DFT results

MACE-MPA-0 (machine-learned potential) run on hexagonal SnPdGd in P-62m finished: min. optical phonon freq. at Γ (imag. as negative) = 75.53 cm⁻¹
HSE06+D3 run on orthorhombic copper(I) dicyanamide in Cmcm finished: me* = 0.45 m_e
PBEsol run on monoclinic CrZr2Hf3N6 in P2/m, under uniaxial strain of +2% in the [100] direction finished: volume = 11.1 Å³ per atom
mBEEF run on BAl5N5Sb in P3m1 (remark: doubtful: it includes the strain energy of another functional's geometry) finished: formation enthalpy = -1.03 eV/atom
r2SCAN+D3(BJ) run on BiTe2Br4 in P-1 finished: formation enthalpy = -0.69 eV/atom
evGW0@r2SCAN run on tetragonal carbon ditelluride in P4_2/mnm finished: calculated direct gap Eg,dir = 2.515 eV
r2SCAN run on Ba3Ga2O6 in I4/mmm, at 20 GPa finished: me* = 0.50 m_e
PBEsol+DMFT run on trigonal V2NiCoAs4 in P-3m1 finished: long-time d-shell moment in the paramagnet (maximum over sites) = 0.233 μ_B, max. d-shell μ_inst = 1.892 μ_B, mass enhancement m*/m = 1.286